reactant complex of the gas-phase protolysis NbH3Cp2 + HCOOH → NbH3(HCOO)Cp + CpH, total electron spin 0 / PBE0-D3(BJ)//ωB97X-D3(BJ) (remark: not checked against measurements) / relative enthalpy ΔH at 298 K (isolated reactants taken as zero): -39.1 kJ mol⁻¹
Ge(111) with a monolayer of H (one on each outermost Ge atom), etch step (*Ge)GeH(OH)2 + HF(g) → *GeH + GeHF(OH)2(g) (HF breaking the last Ge-Ge back bond), A_cell = 1.25 nm² / transition-state theory on HSE06-D3(BJ)//r2SCAN+rVV10 with a ωB97M-V cluster correction (remark: r2SCAN+rVV10 missed its lab check on barriers) / common logarithm of the rate in s⁻¹ per empty site for crossing the barrier from the gas at 1 Torr and 25 °C: -23.4 / common logarithm of the rate in s⁻¹ per empty site for crossing the barrier from the gas at 1 Torr and 250 °C: -12.2 / common logarithm of the rate in s⁻¹ per empty site for crossing the barrier from the gas at 1 Torr and 600 °C: -6.2 / log10 of the rate constant in s⁻¹ for reaction from the adsorbed state at 25 °C: -20.0 / log10 of the rate constant in s⁻¹ for reaction from the adsorbed state at 250 °C: -5.9 / log10 of the rate constant in s⁻¹ for reaction from the adsorbed state at 600 °C: 1.7
rearranged form of bare monoclinic HfO2(001), then modified (added HCl: 5.7 per nm²), recoil ejection of HfCl2 from the surface, collective outward surface-normal recoil of 10.75 eV on HfCl2 with its co-shared ligands, 5 Hf-O and 1 Cl-Hf substrate bonds, Hf 2.20 Å below the highest atom, 1.06 nm² cell, 0 K, one trajectory, ejecta = kicked atoms and ligands that came along, less those that separated / r2SCAN molecular dynamics (remark: may be off, as the trajectory didn't conserve energy well) / kinetic energy of the departing fragment along the surface normal at t = 317.39 fs: 0.09 eV / kinetic energy of the departing fragment along the surface normal at t = 498.89 fs: 0.35 eV / kinetic energy of the departing fragment along the surface normal at t = 601.79 fs: 0.26 eV
reaction Ta((CH3)3CN)(N(CH3)2)3(NH2)* + H* → Ta((CH3)3CN)(N(CH3)2)2(NH2)* + HN(CH3)2* on N-terminated ε-TaN(10-11) / optB88-vdW//rev-vdW-DF2 (remark: the same calculation in rev-vdW-DF2 missed its lab check; only an estimate, as no saddle converged; further bonds break past the saddle) / activation energy relative to the separately adsorbed reactants: 1.99 eV
Si(100)-2×1 saturated with one OH and one H per dimer (OH groups aligned on one side of the row), band of the Mo-O stretch of O bonded to Mo and Si (mixed with the Si-O stretch of O bonded to Mo and Si; one mode per cell) at the reacting site after the step O-H* + MoO2Cl2 → O-MoO2Cl* + HCl, 1.2 nm² per periodic cell / GGA-PBEsol (remark: the product may have lower forms) / average interatomic distance in the bonds that stretch: 1.860 angstrom
reaction SiH3CH3* → CH3* + SiH3* on Ru/Si-terminated CsCl-type RuSi(110) precovered with 2.1 tmm per nm², 0.97 nm² cell, tmm: trimethylenemethane / RPBE//rev-vdW-DF2 (remark: it may split as it lands; the surface itself rearranges) / transition-state energy relative to the adsorbed reactant: 2.29 eV
rhodium monosilicide (RhSi) (space group P213), cleavage fracture on (100) planes, B20 prototype, cleavage between layers separated by 1.43 Å, symmetric mixed Rh/Si termination / r2SCAN+rVV10 on r2SCAN geometries (remark: not checked against measurements) / relaxed work of separation W_sep in the 1×1 surface cell (both surfaces combined): 3.69 J/m² / unrelaxed cleavage energy (total for both faces): 4.00 J/m² / rigid-block cohesive strength estimated at the separation of maximum traction in r2SCAN: 26.6 GPa
rhenium (Re) (space group P63/mmc), vacancy-assisted Cr migration, replacing rhenium, with a rhenium-site vacancy as its partner / RPBE on r2SCAN geometries / Cr magnetic moment at the saddle point: 0 μB
gold (Au) (space group Fm-3m), substrate-free layer, 0.71 nm thick, parallel to the (111) plane, slab of 3 atomic layers, ordered F adlayer (6.8 atoms/nm²) on the top surface / r²SCAN / F height above the topmost atom of the film: 1.56 angstrom / shortest F(ads)–Au interatomic distance: 2.21 angstrom
a-SiC:H with 42 at.% H (modeled as Si40C44H60), reaction Si-CH3 + HBr → Si-Br + CH4 of one molecule with one Si-CH3 bond, reacting bond Si–C, d = 1.87 Å, one site picked for a low TS, attacked Si: 1 H, 3 C neighbours, leaving C: 3 H, 1 Si neighbours at 107°, 112°, 114° to the bond / rev-vdW-DF2 on r2SCAN+rVV10 geometries (remark: the same calculation in r2SCAN+rVV10 missed its lab check on reaction energies; the glass is a bond-switching model) / overall reaction energy from the separated molecule and glass to the reacted glass and gaseous by-product (negative if exothermic): -1.19 eV
TiAl3 (space group I4/mmm), D022 structure, in shear on (010) along [100], other stresses relaxed / r²SCAN / volume strain εV under 21% applied shear strain: 5.0 % / volume strain εV under 24.5% applied shear strain: 6.4 % / volume strain εV under 28% applied shear strain: 8.0 %
antiparallel bilayer of GaSe-type InTe sliding from AbbA BaaB to AbbA CbbC stacking, stacking listed bottom to top, anions in uppercase / LDA (remark: not checked against measurements; the LDA lacks long-range dispersion) / interlayer binding energy (in AbbA CbbC stacking): 11.26 meV/Å²
amorphous InGaZnO_x (In/Ga/Zn molar ratio 1/2/1), Ga atom (bonded to 4 O; 2.85 Å from the defect) at an O vacancy (charge +2; the missing O was bonded to 1 In, 1 Ga and 1 Zn; nearest metals Zn at 2.5 Å, In at 2.8 Å, Ga at 2.9 Å, Ga at 3.2 Å and Zn at 3.3 Å) / r²SCAN (remark: such values missed their lab check; a learned potential made the glass) / ⁷¹Ga NMR quadrupolar coupling parameter C_Q: 22.1 MHz / electric-field-gradient (EFG) asymmetry η: 0.27
rearranged form of fluorinated α-Al2O3(1-102), with terminal F and bridging F, after replacing 2.5 O per nm² by 2 F each, reaction O(surface) + 2 HF(g) → 2 F(surface) + H2O(g), 1.22 nm² slab cell / rev-vdW-DF2//r2SCAN+rVV10 (remark: not checked against measurements; a rebuilt layer, which a real surface needn't reach) / average ΔE of reaction over the coverage range from zero to the present coverage: -1.65 eV / mean energy change of the reaction on going from 1.6 nm⁻² to this coverage: -1.52 eV
gallium mononitride (GaN), interstitial Au, charge +2, spin 1/2, about Cs symmetry, nucleus: N with 4 Ga at 1.92 to 1.95 Å, 2.91 Å from the atom with the most spin, mean of 2 alike / r2SCAN on HSE06 geometries (remark: in a test radical the isotropic part was over 25% off the all-electron value) / a_iso(¹⁴N): 4.45 MHz / dipolar hyperfine coupling T of ¹⁴N (A∥ = A_iso + 2T): 2.02 MHz
β-Ga2O3 (space group C2/m), Zr on Ga's site next to interstitial H, charge 0, at a 6-fold site of Ga, Cs symmetry, local vibrational mode: the 3rd highest of 3 / RPBE at r2SCAN's lattice / harmonic vibrational frequency (80-site supercell, single k-point): 1135 cm-1
amorphous In-Ga oxide (In:Ga = 1:5), O atom (neighbours Ga at 1.89 Å (which has 4 O), Ga at 1.89 Å (4 O), Ga at 1.91 Å (5 O)), defect-free, quenched sample 1, 1 eV broadening, energy scale calibrated to ZnO's measured peak / LAK with a full core hole on r2SCAN geometries (remark: such values missed their lab check; a learned potential made the glass) / oxygen K-edge XAS onset (0.25 Mb cross-section threshold): 532.97 eV / absorption-weighted mean photon energy ⟨E⟩ at the O K edge from 528 to 548 eV: 538.86 eV / O K-edge NEXAFS peak position (1st of 4): 534.4 eV / energy of the 2nd of 4 maxima in the oxygen K-edge X-ray absorption spectrum: 536.5 eV / photon energy at the 3rd of 4 O K-edge absorption maxima: 538.8 eV / E_peak (O K-edge XAS, peak 4 of 4): 544.9 eV
gas-phase reaction Hf(N(CH3)2)3Cp + cyclo[NHSiH2NHSiH2] → Hf(NHSiH2NHSiH2(cyclo[CHCHCHCHCH]))(N(CH3)2)3, second reactant: a molecular model of a silazane ring of two Si; surface modeled: silicon nitride / ωB97X-D3(BJ) (remark: a structure keeps a stray imaginary mode) / d(Si–N) of the reacting bond in the second reactant: 1.73 angstrom / MBO of the reacting Si–N bond in reactant 2: 1.05 / Hirshfeld partial charge on Si at the reaction site of the second reactant: 0.42 e
adsorbed RuH2(PF3)4 on Ru(0001) with preadsorbed H at 10.1 atoms/nm², slab cell with a surface area of 1.59 nm² / RPBE//rev-vdW-DF2 (remark: the same calculation in rev-vdW-DF2 missed its lab check on clean surfaces; an adsorbed state may be short-lived; it may split as it lands; the search may have missed a lower arrangement of the layer; it binds differently on the clean surface) / shift in adsorption energy vs. the clean surface (positive if weaker): -0.48 eV
amorphous Si2N2O surface with 1.7 NH2/nm², 3.4 OH/nm² and 3.4 NH/nm², etch step (*NH)2(*O)Si(OH) + HF(g) + H2O(g) → (*NH)2(*O)SiF + H2O(g) + H2O(g) (HF replacing OH, with H2O as the proton's relay), 1.18 nm² slab cell, reaction at the Si with starting bonds of 1.62 and 1.66 Å to O and 1.70 and 1.73 Å to N, of which the 1.62 Å one is cleaved / transition-state theory on rev-vdW-DF2//r2SCAN+rVV10 (remark: r2SCAN+rVV10 missed its lab check on barriers; a higher saddle may lie on the way; its edge-sharing tetrahedra may be unusually reactive; one patch of a glass that a learned potential made; one site of one small amorphous model; the products lie above the transition state; the saddle may be that of another motion; the surface is metastable, as it has a lower form) / log10 of the rate constant in s⁻¹ for reaction from the adsorbed state at 25 °C: -11.5 / log10 of the rate constant in s⁻¹ for reaction from the adsorbed state at 250 °C: -1.7 / log10 of the rate constant in s⁻¹ for reaction from the adsorbed state at 600 °C: 3.5
hafnium zirconate (HfZrO4) (space group Pc), N replacing O adjacent to W replacing Hf, polar orthorhombic phase, Hf and Zr in alternate (001) planes, charge 0, spin 1/2, on the O site with 2 Hf and 1 Zr at a mean 2.11 Å, about C1 symmetry, nucleus: O with 1 Hf at 2.02 Å and 2 Zr at 2.03 to 2.14 Å, 2.77 Å from the atom with the most spin / PBEsol on HSE06 geometries (remark: the sign means little, as η is near 1) / oxygen-17 quadrupole coupling constant (QCC): -0.87 MHz
reactant-side complex (gas-phase ligand exchange, NbHF4 + BH3 → NbH2F3 + BH2F), total electron spin 0 / ωB97X-D3(BJ) / entropy with respect to the infinitely separated reactants (298 K, 1 bar): -149.7 J/(mol K) / length of the additional Nb-B bond between the two reactants: 2.43 angstrom / Mayer bond order (MBO) of the additional Nb–B bond linking the reactants: 0.46 / length of the additional H-B bond between the two reactants: 1.28 angstrom / Mayer bond order (MBO) of the additional H–B bond linking the reactants: 0.57 / Hirshfeld charge of the first reactant fragment: 0.21 e
gallium monoarsenide (GaAs), O replacing As adjacent to a Ga-site vacancy, defect charge -2, point group C3v / PBEsol at r2SCAN's lattice (remark: the cell may be too small) / average O–Ga bond length (3 bonds of the defect O, 64-site supercell, single k-point): 2.010 angstrom
reaction iPr-dad* → CH3CH(CH3)NCHCHNC(CH3)CH3* + H* on Ni/Si-terminated NiSi(010) (axes b < a < c), iPr-dad: 1,4-diisopropyl-1,4-diazabutadiene / r2SCAN+rVV10//rev-vdW-DF2 (remark: the same calculation in rev-vdW-DF2 missed its lab check) / transition-state energy relative to the adsorbed reactant: 0.82 eV / transition-state energy relative to the gas-phase reactant: -2.92 eV
zinc monoxide (ZnO), Pt replacing Zn, neutral charge state, 2 unpaired e⁻, Pt relaxed off the lattice site, 1e20 cm⁻³ / PBEsol (partly with r2SCAN force constants) + T-matrix and Boltzmann transport (remark: the same calculation in r2SCAN missed its lab check; leaves out scattering by the defect's spin or reorientation; sensitive to a small gap between the defect's levels) / mean phonon relaxation rate due to defect scattering at 1.5 THz: 22 ns⁻¹ / mean phonon relaxation rate due to defect scattering at 2 THz: 56 ns⁻¹ / mean phonon relaxation rate due to defect scattering at 3 THz: 57 ns⁻¹ / mean phonon relaxation rate due to defect scattering at 4 THz: 50 ns⁻¹
dried a-SiO2 with strained, exposed Si atoms and 1.4 free OH groups per nm², C atom (bonded to 3 H and C; 0.9 Å above the adsorbate-free surface's top heavy atom) of intact adsorbed iPrOH, 0.69 nm⁻² coverage / PBEsol ΔSCF on r2SCAN+rVV10 geometries (remark: not checked against measurements; one small patch, and a learned potential made the glass; the surface is metastable, as it has a lower form; at best metastable, as a reacted form is lower) / C 1s CLS referenced to C bonded to 3 H and C in the free iPrOH molecule, mean of 2 such atoms: 0.51 eV
cleavage of SiH2I2* into SiHI2* + H* on a NbSi2(10-12) slab terminated by Si and pre-covered by 7.8 CH3 per nm², slab cell with a surface area of 1.53 nm² / optB88-vdW//rev-vdW-DF2 (remark: not checked against measurements; the surface itself rearranges; an adsorbed state may be short-lived; it may split as it lands; the layer rearranges into a higher form than its reference, and a lower one may exist; an adsorbate has partly split; may include a further rebuilding of the surface) / ΔE_rxn (species adsorbed separately): -0.13 eV
vacuum-separated ZrO2 (010) slab containing 6 cation planes and constructed from the antipolar orthorhombic structure (space group Pbca), hkl for a 10.1 × 5.3 × 5.1 Å cell, ε_biax = +1.5%, bare / r2SCAN+rVV10 (remark: not checked against measurements; it may have no barrier to the lower form; only metastable) / surface energy (mean of both faces, relative to the equally strained crystal): 1.83 J/m² / energy relative to the unstrained bulk monoclinic (P21/c) phase: 541.0 meV per cation / relative energy (vs. this slab's lowest-energy structure found): 37 meV per cation / vacuum-level difference ΔE_vac between the two sides (absolute value): 0.00 eV
O/Mo(110) (2×1), 0.5 ML in threefold hollow sites, band of the in-plane vibration of H bonded to three Mo (mixed with the up-and-down vibration of H bonded to three Mo; the higher in wavenumber of 2 such; one mode per cell) at the reacting site after the step NH3 → NH2* + H* (NH3 dissociates at a bond to H), 1.1 nm² per periodic cell / r2SCAN+rVV10 (remark: the product may have lower forms) / contribution of the assigned motion to the band: 62 %
anatase TiO2 (I41/amd) with F on 0.781% of the O sites (4.6×10²⁰ cm⁻³), periodic array of neutral dopants, at the undoped r2SCAN lattice, no spin-orbit coupling / TASK on r2SCAN geometries (remark: the same calculation in HSE06 missed its lab check) / rigid-band electron optical effective mass of the undoped host at equal carrier density: 0.811 m₀ / unscreened plasma energy of the undoped host in the rigid-band approximation at the same electron concentration: 0.881 eV
(Mg, Ge)-codoped w-AlN with Mg on 4.17% and Ge on 4.17% of cation sites, σ = 0, Al44Mg2Ge2N48 SQS (one configuration), lowest path found for P reversal of 48 f.u., no constraint on the path / r2SCAN+rVV10 (remark: not checked against measurements) / polarization switching barrier: 91.2 meV per formula unit
magnesium at the coincidence-lattice interface between the (111) face of Cu and the (110) face of W, solute on the most open Cu site, 1.11 nm² per solute atom, 10:8 surface-cell match, 5.3° rotation, W strain -0.3% and -2.3% / r²SCAN (remark: not checked against measurements; an idealized interface, with no sites tried inside the W) / dopant or impurity segregation energy, bulk Cu substitutional site as zero (negative if trapped): 0.09 eV